Compound & Space group & Case & Functional & Remark & Result \\
\hline
CuAlSe2 & P42/m & Zn substituting for Cu, 1 in 8 & HSE06 & doubtful: the cell's symmetry or starting geometry may have kept it from a lower structure & average bond length at the dopant site (2 nearest neighbors) 2.658 angstrom \\
ScHfRuCo & P4mm & - & MACE-MPA-0 (machine-learned potential) & - & bulk modulus 144 GPa \\
rhombohedral LaCsTe2 & R3m & (11-20) face, slab thickness = 4.7 Å & SG4 & - & E_vac − E_CBM 2.37 eV \\
monoclinic SnCu2In2 & C2/c & (001) face, slab thickness = 8.6 Å & HSEsol & doubtful: it includes the strain energy of another functional's geometry & E_surf 1.03 J m-2 \\